## Na5CuO2S (P4/mmm)
GGA-PBE results
calculated direct band gap: 1.60 eV

## Cs5Rb3Ca4Cl16 (Pmc21)
r²SCAN+rVV10 results
theoretical density: 2.85 g/cm³
energy above the convex hull of competing phases: 29 meV/atom
cohesive energy: 3.84 eV/atom

## LiRhTiO4 (Pmc2_1)
DFT-LDA results
net spin moment: 0.0 μB per atom

## LiBeN (P2_13)
Slack's formula on r²SCAN's elastic constants results
κ_L (Slack, 300 K): 32.2 W/mK

## Ra2CdWO6 (Fm-3m)
r²SCANh results
calculated E_g: 4.4 eV

## Tl2SnS3 (Pnma)
r²SCAN results
formation energy per atom: -0.5 eV/atom

## O3-NaCoO2
r²SCAN results
net spin moment: 0.0 μB per atom

## KSbF6 (R-3m)
r²SCAN results
formation energy per atom: -2.8 eV/atom